Calculated properties

[PBEsol at r²SCAN's lattice] Si, platinum–oxygen defect pair (Pt_{Si}–O_{i}), charge state +1, Cs symmetry: average O–Si bond length (2 bonds of the defect O, 64-site supercell, single k-point) = 1.631 Å